According to HSEsol, Ag16PbMg7Ge8Se32 (P1) has a theoretical band gap of 1.13 eV. According to DFT-r2SCAN, the Hf-Co-Ga compound HfCoGa (P-62m) has a formation energy of -0.51 eV per atom.